Task: estimate the r2SCAN+rVV10 result for the reaction HCl(g) → Cl* + H* (dissociative adsorption) at the two atoms of one dimer (bare As and bare As) on InAs(001)-β2(2×4), clean (the dimer is a top one, 2.96 nm² cell).
Answer: new Cl-As bond length in the product 2.40 angstrom and new H-As bond length in the product 1.51 angstrom